Simulation summary

## cubic Mo (Im-3m, no. 229), pair of oxygen interstitials, 108-site supercell, 2.45 Å apart, sharing no host neighbours, each O beside 4 Mo
RPBE on rescaled r²SCAN geometries results
remark: not checked against measurements; the interaction reaches far, so further shells and periodic images may matter
binding energy (positive for attraction): 0.932 eV

## 1H-MoTe2 monolayer, free-standing, with one top-side Te point vacancy and one Hf atom
rev-vdW-DF2 on r²SCAN+rVV10 geometries results
remark: the same calculation in r2SCAN+rVV10 missed its lab check
−ΔE_ads at the most stable site, relative to the free atom: 6.93 eV
ΔETS for atom permeation, referenced to the gas-phase atom: -4.46 eV
most favorable site energy, adatom on the perfect sheet as reference: -5.08 eV
energy relative to an adatom on the pristine sheet at the transition state for passing through: -2.61 eV

## hexagonal Ru (P6_3/mmc, no. 194), Ta_Ru-C_i pair, 96-site supercell, 4.55 Å apart, sharing 1 host neighbour, C beside 6 Ru
RPBE on rescaled r²SCAN geometries results
remark: not checked against measurements; may not be converged with the k-mesh
binding energy (positive for attraction): -0.003 eV

## one Br atom on free-standing graphene with a Stone-Wales defect
RPBE-D3(0) on r²SCAN+rVV10 geometries results
remark: barely checked against measurements
energy required to remove the atom from its most stable site to the free-atom state: 0.93 eV
energy relative to ½ Br2, at its deepest site: 0.18 eV
lowest-energy-site energy relative to adsorption on the pristine layer: -0.13 eV

## CuAl2 (I4/mcm), Mn-F pair (Mn on Cu's site and interstitial F), θ phase structure, 96-site supercell, 4.59 Å apart, sharing no host neighbours, F beside 2 Al
PBEsol on rescaled r²SCAN geometries results
remark: not checked against measurements; the functionals find different magnetic states
binding energy (positive for attraction): -0.025 eV

## cubic RuAl (Pm-3m, no. 221), Ti_Al-O_i pair, CsCl type structure, 108-site supercell, 3.43 Å apart, sharing no host neighbours, O beside 2 Al and 2 Ru
PBEsol on rescaled r²SCAN geometries results
remark: not checked against measurements
binding energy (positive for attraction): -0.058 eV

## orthorhombic NiSi (Pnma, no. 62), C_Ni–H_i pair (with C off-center), MnP type structure, 96-site supercell, 1.08 Å apart, sharing 3 host neighbours, C beside 3 Si and 1 Ni, H beside 6 Si
RPBE on rescaled r²SCAN geometries results
remark: not checked against measurements; may include binding to the vacancy beside C; the interaction reaches far, so further shells and periodic images may matter
binding energy (positive for attraction): 0.988 eV

## single Nb atom on suspended single-layer InSe with one V_Se in the top face
rev-vdW-DF2 on r²SCAN+rVV10 geometries results
remark: the same calculation in r2SCAN+rVV10 missed its lab check
−ΔE_ads at the most stable site, relative to the free atom: 4.52 eV
most favorable site energy, adatom on the perfect sheet as reference: -1.20 eV

## one Re atom on freestanding single-layer graphene hosting a DV(555-777) defect
r²SCAN+rVV10 results
remark: this method missed its lab check
−ΔE_ads at the most stable site, relative to the free atom: 2.06 eV
ΔETS for atom permeation, referenced to the gas-phase atom: -0.18 eV
lowest-energy-site energy with respect to bulk rhenium: 5.90 eV
transition-state energy of through-layer migration, bulk rhenium as reference: 7.78 eV
most favorable site energy, adatom on the perfect sheet as reference: -1.89 eV
energy relative to an adatom on the pristine sheet at the transition state for passing through: -0.02 eV

## one Ca atom on free-standing monolayer 1H-MoTe2 with one Mo vacancy
rev-vdW-DF2 on r²SCAN+rVV10 geometries results
remark: the same calculation in r2SCAN+rVV10 missed its lab check
−ΔE_ads at the most stable site, relative to the free atom: 4.61 eV
ΔETS for atom permeation, referenced to the gas-phase atom: -2.08 eV
most favorable site energy, adatom on the perfect sheet as reference: -3.65 eV
energy relative to an adatom on the pristine sheet at the transition state for passing through: -1.12 eV

## Cu (Fm-3m), Ni-H pair (Ni on Cu's site and interstitial H), 108-site supercell, 1.55 Å apart, sharing 3 host neighbours, H beside 3 Cu
RPBE on rescaled r²SCAN geometries results
remark: not checked against measurements
binding energy (positive for attraction): 0.050 eV

## one Zr atom on suspended single-layer 1H-WS2 with a vacancy cluster of one W plus its six nearest-neighbour S atoms
rev-vdW-DF2 on r²SCAN+rVV10 geometries results
remark: the same calculation in r2SCAN+rVV10 missed its lab check; the empty opening is metastable
−ΔE_ads at the most stable site, relative to the free atom: 9.42 eV
ΔETS for atom permeation, referenced to the gas-phase atom: -9.19 eV
most favorable site energy, adatom on the perfect sheet as reference: -6.92 eV
energy relative to an adatom on the pristine sheet at the transition state for passing through: -6.70 eV